Calculated properties

OH-terminated amorphous SiO2 (4.1 OH nm⁻²), band of the antisymmetric C-H stretch of CH2 bonded to two C (mixed with the antisymmetric C-H stretch of CH2 bonded to C and Si; one mode per cell) at the reacting site before the step O-H* + O-Si(nPr)Cl2* → (O)2Si(nPr)Cl* + HCl (earlier: Si(nPr)Cl3 binds at O-H and loses Cl as HCl), cell area 1.5 nm² by r²SCAN+rVV10 (remark: not checked against measurements; one small patch, and a learned potential made the glass) → infrared intensity per cell for polarization perpendicular to the surface 4.9 km/mol